First-principles data

Lu2SiS (R-3m) by HSE06 → C13 46.25 GPa, C33 138.0 GPa, C44 66.91 GPa, isotropic Poisson ratio (VRH) 0.228, longitudinal sound speed in the polycrystalline material 4.202 km s⁻¹, aggregate shear-wave velocity V_S 2.495 km s⁻¹